Calculated properties

Q: What does r2SCAN+rVV10 give for Cl5 La4 Ru1 (space group C2/m, No. 12)?
A: The volume is 29 Å³/atom.

Task: estimate the r2SCAN+U result for Cd1 Cu2 O3 (space group Pmmn, No. 59).
Answer: volume 12 Å³/atom